Simulation summary

CoNi2Pd2 [R3m] (at the lattice parameters of CoNi2Cu2) was studied in AM05, where its total magnetic moment per atom equals 0.7 μB per atom.